Calculated properties

orthorhombic Al3Ir2Rh in Cmmm, #65, (001) biaxial strain, ε = +2%; TPSS; mean density of states in a window of roughly ±0.2 eV centred on E_F: 0.380 states/eV per atom